Computed values

According to DFT (r2SCAN), the thorium zinc carbide ThZn2C2 [P-3m1] has a volume of 14.2 Å³/atom.
At the r2SCAN+rVV10 level, MgBeCl4 [I-4] shows a volume of 23.5 Å³/atom.